Task: estimate the r2SCAN+rVV10 shifted to the HSE06 gap result for orthorhombic AgVO3·H2O in Pnma, no. 62.
Answer: refractive index n along [100] at λ = 589 nm 2.22, refractive index for 589 nm light polarised parallel to the b-axis 2.04 and index of refraction for c-polarized light (589 nm) 2.07

Q: What does r2SCAN+rVV10 give for trigonal potassium silver osmium bromide (KAgOsBr6) in P312, no. 149?
A: The magnetization M is 0.00 Bohr magnetons per atom.